- LaSn₃ deposited on AlP(110): r²SCAN interface energy E_int 0.53 J m-2
- Eu deposited on InAlP₂(110): r²SCAN interface energy E_int -2.08 J m-2
- Mg₅Ga₂ deposited on diamond(100): r²SCAN interface energy E_int 4.12 J m-2
- YIr deposited on Ga₂AsP(001): r²SCAN interface energy E_int -0.51 J m-2
- SrSi on ZnSe(110): r²SCAN interface energy E_int -1.27 J m-2
- Ti₂AlN deposited on ZnS(001): r²SCAN interface energy E_int -1.02 J m-2
- HfRu deposited on 4H-SiC(0001): r²SCAN interface energy E_int 2.10 J m-2
- RhSi deposited on Si(111), with segregated N: r²SCAN interface energy E_int 0.69 J m-2
- HfGe₂ deposited on In₂AsP(001): r²SCAN interface energy E_int -0.08 J m-2
- NbGa₃ deposited on AlN(0001): r²SCAN interface energy E_int 1.87 J m-2
- AuZn deposited on Si(110): r²SCAN interface energy E_int 0.74 J m-2
- W₂B deposited on InGaAs₂(001): r²SCAN interface energy E_int 2.10 J m-2
- V3Ge on CdTe(001): r²SCAN interface energy E_int 0.99 J m-2
- Ca on InAlP2(110): r²SCAN interface energy E_int -2.27 J m-2
- Pt₂Ga₃ deposited on AlN(10-10): r²SCAN interface energy E_int 1.53 J m-2
- HfGa₃ deposited on ZnO(0001): r²SCAN interface energy E_int -2.16 J m-2
- Ta₃B₄ deposited on AlN(10-10): r²SCAN interface energy E_int 2.76 J m-2
- Y3Si5 on Si(001), with segregated Sb: r²SCAN interface energy E_int 0.99 J m-2
- WSi₂ deposited on Si(110), with segregated Ca: r²SCAN interface energy E_int 1.46 J m-2
- LuB₂ deposited on 3C-SiC(110): r²SCAN interface energy E_int 2.51 J m-2
- CuGa₂ deposited on BeTe(001): r²SCAN interface energy E_int 0.63 J m-2
- MgB2 on 4H-SiC(0001): r²SCAN interface energy E_int 1.04 J m-2
- Ru₂Si deposited on Si(100), with segregated Zn: r²SCAN interface energy E_int -0.18 J m-2
- Sr5Si3 on Si(001), with segregated Te: r²SCAN interface energy E_int -0.31 J m-2